Computed values

Q: What does DFT (LDA) give for N-substituted BaTiO3 perovskite (2 N replacing O, 1 O vacancy, 8-f.u. cell) (most stable configuration found, fully relaxed, P1 symmetry, pseudocubic a ≤ b ≤ c) (remark: the same calculation in r2SCAN+rVV10 missed its lab check; the cell is polar, so this may be a frozen ferroelectric's response)?
A: The soft-mode frequency along a is 37 cm-1, the soft-mode frequency along b is 156 cm-1, the soft-mode frequency along c is 162 cm-1, the soft-mode share of the ionic permittivity along a is 0.91, the soft-mode share of the ionic permittivity along b is 0.41 and the soft-mode share of the ionic permittivity along c is 0.25.

Q: What does r²SCAN+rVV10 give for perovskite-phase KNbO3 (biaxially strained (110) film, ε = 0%, space group R3m, pseudo-cubic frame with a ≤ b) (remark: this method missed its lab check; the cell is polar, so this may be a frozen ferroelectric's response; one mode may be slightly unstable; r2SCAN+rVV10 missed a lab check of how strain shifts anatase's soft mode)?
A: The soft-mode frequency along a is 212 cm-1, the soft-mode frequency along b is 212 cm-1, the soft-mode frequency along c is 212 cm-1, the soft-mode share of the ionic permittivity along a is 0.71, the soft-mode share of the ionic permittivity along b is 0.71 and the soft-mode share of the ionic permittivity along c is 0.74.

Task: estimate the DFT (PBEsol) result for TiO2:Lu,F (rutile, 1 Lu_Ti + 1 F_O in 16 f.u.) (lowest in energy of the arrangements tried, relaxed to σij = 0, Cm space group, indexed on the ideal rutile cell with a ≤ b) (remark: the same calculation in r2SCAN+rVV10 missed its lab check; the rutile cell can't hold a distortion that may lower it; the cell is polar, so this may be a frozen ferroelectric's response; undoped rutile TiO2 comes out much too soft).
Answer: soft-mode frequency along a 30 cm-1, soft-mode frequency along b 30 cm-1, soft-mode frequency along c 22 cm-1, soft-mode share of the ionic permittivity along a 0.15, soft-mode share of the ionic permittivity along b 0.15 and soft-mode share of the ionic permittivity along c 0.88

Task: estimate the r²SCAN+rVV10 result for rock-salt MgO with 2 Be for Mg in 16 formula units (one quasi-random cell, (001) film at -2% biaxial strain, space group P1, pseudocubic axes a ≤ b) (remark: this method missed its lab check; r2SCAN+rVV10 missed a lab check of how strain shifts anatase's soft mode).
Answer: soft-mode frequency along a 498 cm-1 and soft-mode share of the ionic permittivity along b 0.21

Q: What does DFT (LDA) give for SrO:Mg (rock salt, 4 Mg_Sr in 16 f.u.) (one SQS supercell relaxed to zero stress, P1 symmetry, pseudocubic a ≤ b ≤ c) (remark: the same calculation in r2SCAN+rVV10 missed its lab check)?
A: The soft-mode frequency along a is 72 cm-1, the soft-mode frequency along b is 227 cm-1, the soft-mode frequency along c is 65 cm-1, the soft-mode share of the ionic permittivity along a is 0.18, the soft-mode share of the ionic permittivity along b is 0.10 and the soft-mode share of the ionic permittivity along c is 0.10.

Q: What does r²SCAN+rVV10 give for a perovskite cell of 8 SrTiO3 units with co-substitution of 6 Sr by Ca and 6 Ti by Hf (one SQS supercell relaxed to zero stress, P1 symmetry, pseudocubic a ≤ b ≤ c) (remark: this method missed its lab check; the perovskite cell's tilts and polarity may come from its cation order; the cell is polar, so this may be a frozen ferroelectric's response; omits the quantum motion that keeps real SrTiO3 non-polar)?
A: The soft-mode frequency along a is 137 cm-1, the soft-mode frequency along b is 192 cm-1, the soft-mode frequency along c is 190 cm-1, the soft-mode share of the ionic permittivity along a is 0.16, the soft-mode share of the ionic permittivity along b is 0.16 and the soft-mode share of the ionic permittivity along c is 0.07.

Q: What does DFT (PBEsol) give for CaO:Sr (rock salt, 1 Sr_Ca in 16 f.u.) (Im3̄m symmetry, stress-free, pseudocubic axes sorted a ≤ b ≤ c) (remark: the same calculation in r2SCAN+rVV10 missed its lab check)?
A: The soft-mode frequency along a is 255 cm-1, the soft-mode frequency along b is 255 cm-1, the soft-mode frequency along c is 255 cm-1, the soft-mode share of the ionic permittivity along a is 0.86, the soft-mode share of the ionic permittivity along b is 0.86 and the soft-mode share of the ionic permittivity along c is 0.86.

Q: What does r²SCAN+rVV10 give for TiO2:B,F (rutile, 1 B_Ti + 1 F_O in 16 f.u.) (most stable ordering identified (P1), optimized at zero stress, undistorted rutile axes labeled so that a ≤ b) (remark: this method missed its lab check; the rutile cell can't hold a distortion that may lower it; the cell is polar, so this may be a frozen ferroelectric's response; undoped rutile TiO2 comes out much too soft)?
A: The soft-mode frequency along a is 78 cm-1, the soft-mode frequency along b is 87 cm-1, the soft-mode frequency along c is 83 cm-1, the soft-mode share of the ionic permittivity along a is 0.25, the soft-mode share of the ionic permittivity along b is 0.16 and the soft-mode share of the ionic permittivity along c is 0.25.

Task: estimate the DFT (LDA) result for perovskite SrZrO3 with 2 Er for Zr and 1 O vacancy in 8 formula units (lowest arrangement found, stress-free, space group Pm, pseudocubic axes a ≤ b ≤ c) (remark: the same calculation in r2SCAN+rVV10 missed its lab check; the cell is polar, so this may be a frozen ferroelectric's response).
Answer: soft-mode frequency along a 61 cm-1, soft-mode frequency along b 216 cm-1, soft-mode frequency along c 66 cm-1, soft-mode share of the ionic permittivity along a 0.15, soft-mode share of the ionic permittivity along b 0.20 and soft-mode share of the ionic permittivity along c 0.11

Task: estimate the DFT (PBEsol) result for a rocksalt-structured MgO/BeO superlattice with (001) interfaces (2 and 1 cation planes in turn, stress-free, space group Cm, pseudocubic axes a ≤ b) (remark: the same calculation in r2SCAN+rVV10 missed its lab check; the rock-salt cell is probably only metastable; functionals give different forms of the rock-salt cell; functionals disagree on how polar it is).
Answer: soft-mode frequency along a 235 cm-1, soft-mode frequency along b 235 cm-1, soft-mode frequency along c 331 cm-1, soft-mode share of the ionic permittivity along a 0.10, soft-mode share of the ionic permittivity along b 0.10 and soft-mode share of the ionic permittivity along c 0.34

Task: estimate the DFT (LDA) result for rutile TiO2 with 1 Ti replaced by Ce in a supercell of 16 formula units (stress-free, space group Fmm2, the ideal rutile cell's axes a ≤ b) (remark: the same calculation in r2SCAN+rVV10 missed its lab check; the rutile cell can't hold a distortion that may lower it; functionals disagree on how polar it is; the cell is polar, so this may be a frozen ferroelectric's response; its symmetry isn't settled; undoped rutile TiO2 comes out much too soft).
Answer: soft-mode frequency along a -14 cm-1, soft-mode frequency along b -14 cm-1, soft-mode frequency along c 22 cm-1, soft-mode share of the ionic permittivity along a 0.86, soft-mode share of the ionic permittivity along b 0.86 and soft-mode share of the ionic permittivity along c 0.90

Task: estimate the r²SCAN+rVV10 result for perovskite-phase KTaO3 (film orientation: (111), biaxial strain: -2%, SG: R-3m, axes: pseudocubic, a ≤ b ≤ c) (remark: this method missed its lab check; r2SCAN+rVV10 missed a lab check of how strain shifts anatase's soft mode; the soft mode is very sensitive to the pseudopotentials).
Answer: soft-mode frequency along a 110 cm-1, soft-mode frequency along b 110 cm-1, soft-mode frequency along c 110 cm-1, soft-mode share of the ionic permittivity along a 0.38, soft-mode share of the ionic permittivity along b 0.38 and soft-mode share of the ionic permittivity along c 0.38

Q: What does DFT (LDA) give for Ruddlesden-Popper Ca5Ti4O13 (stress-free, space group Cmc21, the ideal Ruddlesden-Popper cell's axes a ≤ b) (remark: the same calculation in r2SCAN+rVV10 missed its lab check; the cell is polar, so this may be a frozen ferroelectric's response)?
A: The soft-mode frequency along a is 82 cm-1, the soft-mode frequency along b is 82 cm-1, the soft-mode frequency along c is 214 cm-1, the soft-mode share of the ionic permittivity along a is 0.10, the soft-mode share of the ionic permittivity along b is 0.10 and the soft-mode share of the ionic permittivity along c is 0.13.

Q: What does DFT (PBEsol) give for an anatase TiO2 supercell of 16 formula units with 1 Dy and 1 Ta substituting for Ti (lowest-energy configuration found, zero stress, space group P1, axes of the ideal anatase cell with a ≤ b) (remark: the same calculation in r2SCAN+rVV10 missed its lab check; the cell is polar, so this may be a frozen ferroelectric's response)?
A: The soft-mode frequency along a is 237 cm-1, the soft-mode frequency along b is 228 cm-1, the soft-mode frequency along c is 305 cm-1, the soft-mode share of the ionic permittivity along a is 0.41, the soft-mode share of the ionic permittivity along b is 0.37 and the soft-mode share of the ionic permittivity along c is 0.22.